First-principles data

C DB backed by three Si atoms near the interface of SiO2 with the polar faces of 4H-SiC, interface model 4, 0.8 Å into the 4H-SiC from interface 2, the C face, (000-1), of 4H-SiC against SiO2, total charge 0, reaction: C• + H2 → C-H + H
functional: LC-ωPBE + transition-state theory with a kT/h prefactor
remark: one path at one site in one model; the products have a lower arrangement; the same calculation in HSE06 missed its lab check
log10 k_−1 (k_−1 in s⁻¹, reverse step, ZPE-corrected) at 125 °C: 9.3
log10 k_−1 (k_−1 in s⁻¹, reverse step, ZPE-corrected) at 400 °C: 11.0

SiH2Cl2 on fluorinated rutile TiO2(110) (5.2 terminal F and 5.2 bridging F per nm²), not dissociated, surface concentration 0.87E14 cm-2
functional: r2SCAN+rVV10
remark: the surface is metastable, as it has a lower form; at best metastable, as a reacted form is lower in r2SCAN+rVV10
shortest nonbonded Cl···Ti distance between adsorbate Cl and surface Ti: 4.20 Å
largest change in Si-Cl bond length on adsorption: 0.005 Å
largest change in Si-H bond length on adsorption: -0.001 Å

amorphous InGaZnO4 (cooled at 3 K/ps), Zn atom (neighbours O at 1.93, 1.98, 2.05 and 2.20 Å; nearest metal Ga at 2.78 Å; 1.87 Å from the defect) at an O vacancy (charge +1; the missing O was bonded to 1 In, 1 Ga and 2 Zn; nearest metals Zn at 1.9 Å, Ga at 2.0 Å, In at 2.5 Å, Zn at 2.9 Å and Ga at 3.7 Å)
functional: HSE06 on r2SCAN geometries
remark: not checked against measurements; a learned potential made the glass; the isotropic part lacks core polarization; this form is never the stable one in HSE06
contact hyperfine coupling to the Zn-67 nucleus: 40.8 MHz
smallest-magnitude ⁶⁷Zn A-tensor principal component: 33.3 MHz
principal ⁶⁷Zn hyperfine coupling constant of intermediate magnitude: 38.3 MHz
largest-magnitude ⁶⁷Zn A-tensor principal component: 50.7 MHz

aqueous [CuF4]²⁻, square planar, doublet
functional: B3LYP-D4/C-PCM with no outer waters
E_ZPE: 15.7 kJ/mol
harmonic ν_s(Cu–L): 436 cm^-1
number of atoms coordinated to Cu: 4

SiClF3 adsorbed on Si-terminated NbSi2(10-12)
functional: RPBE//rev-vdW-DF2
remark: the same calculation in rev-vdW-DF2 missed its lab check
adsorbate binding energy (negative = attractive): 0.12 eV
E_f (vs. HF(g), SiH4(g), HCl(g), H2(g)): -4.04 eV

the aqueous cleavage of the Hf-O bond of Hf(OH)3-OHf(OH)3 (a cluster model of HfO2) by OH⁻, 3 further explicit waters, etchant at 1 mol/L, hydrolysis
functional: ωB97M-V/C-PCM//B3LYP-D4
remark: this method missed its lab check; includes the metal's uptake of water; the metal may hold too few waters; forms with a further bridge, which can be much lower, were left out
G(reactant complex) − G(separated reactants) at 25 °C: -208.7 kJ/mol
activation free energy ΔG‡ for breaking the Hf-O bond at 25 °C (referenced to infinitely separated reactants): -148.6 kJ/mol
Gibbs free energy change from the separated reactants to the product complex at 25 °C: -148.0 kJ/mol

reaction Co(Me-amd)2(g) + 6 SiH2Cl2(g) → CoSi2(s) + 2 CH3NC(CH3)NCH2(g) + 4 SiHCl3(g) + 5 H2(g), Me-amd: N,N'-dimethylacetamidinate
functional: ωB97M(2) with measured sublimation enthalpies and rev-vdW-DF2's formation energy of the solid
remark: the same calculation in ωB97M-V missed its lab check
ΔH_rxn(298 K): -0.22 eV

two-step (AB) thermal ALD of Rh on single-crystal Rh(111), A = RhCl3, B = Si2H6, doses: 10 Pa for 2 s then 100 Pa for 10 s, with 5 s purges
functional: a mean-field microkinetic model on rev-vdW-DF2 (worse than guessing on published processes)
remark: this model missed its lab check; some by-products' volatility is assumed; by-products leave only because the model's crowding weakens their binding; self-limited growth, with solid Rh2Si favoured; growth may be false, as a reactant would probably just condense
net per-cycle Rh growth at 200 °C: 10 atoms/nm²